Simulation summary

Within r²SCAN+rVV10, monoclinic C$_{14}$H$_{14}$Cl$_{2}$CoN$_{4}$ (P2$_{1}$, No. 4) is found to have a site moments (Co) of 2.39 μB.
tetragonal SmBi$_{2}$O$_{4}$Cl (P4/mmm, No. 123) was studied in r²SCAN, where its electron mass (in the ab plane) equals 0.25 m_e and its electron mass (along c) equals 0.49 m_e.
Within r²SCAN+rVV10, rhombohedral HgIn$_{4}$As$_{4}$Se (R3m, No. 160) is found to have an elastic constant (C11) of 97.0 GPa, an elastic constant (C12) of 40.3 GPa, an elastic constant (C13) of 36.0 GPa, an elastic constant (C33) of 107 GPa, an elastic constant (C44) of 21.6 GPa and an elastic constant (C14) of -8.9 GPa.
Within r²SCAN+rVV10 shifted to the HSE06 gap, C8H8O (P21/c) is found to have an onset of direct absorption at 1 per μm of 4.45 eV, a calculated onset above band gap of 0.14 eV, an onset of direct absorption at 10 per μm of 4.85 eV, a direct absorption at 589 nm of 0.00 per μm and an efficiency of an ideal solar cell 0.5 μm thick by direct absorption of 0.0 %.
rhombohedral Zr$_{2}$Ni$_{14}$Si$_{3}$ (R-3m, No. 166) was studied in r²SCAN, where its states at the Fermi level equals 0.72 per eV per atom.
Within r²SCAN+rVV10, triclinic NiBr$_{2}$F$_{8}$ (P-1, No. 2) is found to have an energy above hull of 90 meV/atom, a cohesive energy of 2.59 eV/atom and a density of 3.68 g/cm³.
Within r²SCAN+rVV10 shifted to the HSE06 gap, RbCaAlS3 (Cmcm) is found to have a refractive index at long wavelengths of 1.98, an electronic permittivity of 3.90, a refractive index at 589 nm of 2.03, a birefringence at long wavelengths of 0.045, a birefringence at 589 nm of 0.052 and a Abbe number of 23.
Within r²SCAN+U, tetragonal FeTiO$_{4}$ (I-4m2, No. 119) is found to have a mean Bader charge (Fe) of 2.01 e, a mean Bader charge (Ti) of 2.41 e and a mean Bader charge (O) of -1.11 e.
orthorhombic LaMgGa (Pnma, No. 62) was studied in r²SCAN, where its quadrupole coupling size (Mg) equals 3.09 MHz, its highest NQR line (Mg) equals 0.850 MHz, its field gradient Vzz (Ga) equals 4.76 ×10²¹ V/m², its field gradient's asymmetry (Ga) equals 0.48, its quadrupole coupling size (Ga) equals 19.7 MHz and its highest NQR line (Ga) equals 10.2 MHz.
Within r²SCAN, triclinic La$_{5}$Co$_{2}$Au$_{2}$ (P-1, No. 2) is found to have an electrons per atom (filled shells, La 5d) of 2.3, a band centre from the Fermi level (filled shells, La 5d) of -1.77 eV, an electrons per atom (filled shells, La 4f) of 0.2, a band centre from the Fermi level (filled shells, La 4f) of -1.42 eV, an electrons per atom (filled shells, Co 3d) of 7.8 and a band centre from the Fermi level (filled shells, Co 3d) of -1.90 eV.
orthorhombic Th$_{2}$S$_{5}$ (Pbcn, No. 60) was studied in r²SCAN, where its energy above hull equals 0.0 meV/atom, its cohesive energy equals 5.81 eV/atom, its density equals 6.90 g/cm³ and its formation energy with spin-orbit coupling equals -2.001 eV/atom. As measured, Th2S5 (Pbcn) has a density of 6.99 g/cm³ (orthorhombic, single crystal, X-ray density).
Within r²SCAN+rVV10, triclinic C$_{12}$H$_{14}$O$_{5}$S (P-1, No. 2) is found to have a formation energy of -0.17 eV per atom.
cubic HfFeIrIn (F-43m, No. 216) was studied in r²SCAN, where its electrons per atom (filled shells, In 5s) equals 1.1, its band centre from the Fermi level (filled shells, In 5s) equals -6.93 eV, its electrons per atom (filled shells, In 5p) equals 2.5 and its band centre from the Fermi level (filled shells, In 5p) equals -3.49 eV.
hexagonal Zr$_{2}$CBi (P6$_{3}$/mmc, No. 194) was studied in r²SCAN, where its plasma frequency equals 5.42 eV, its rms Fermi velocity equals 6.84 ×10⁵ m/s, its resistivity times mean free path equals 11.7 ×10⁻¹⁶ Ω m², its lowest plasma frequency equals 3.27 eV, its highest plasma frequency equals 6.22 eV and its resistivity times mean free path along best axis equals 8.80 ×10⁻¹⁶ Ω m².
Within r²SCAN+rVV10, orthorhombic ScTe$_{3}$ (Cmcm, No. 63) is found to have a states at the Fermi level per eV per atom of its element (Sc 3d) of 0.084, a states at the Fermi level per eV per atom of its element (Te 5s) of 0.018 and a states at the Fermi level per eV per atom of its element (Te 5p) of 0.25.
tetragonal Ca$_{2}$YPt$_{2}$ (P4/mbm, No. 127) was studied in r²SCAN (remark: metallic, and in good metals electrons carry most of the heat), where its bulk over shear modulus equals 2.45, its longitudinal sound speed equals 3.76 km/s, its transverse sound speed equals 1.93 km/s, its mean sound speed equals 2.16 km/s, its Debye temperature equals 222 K and its minimum lattice thermal conductivity equals 0.51 W/(m K).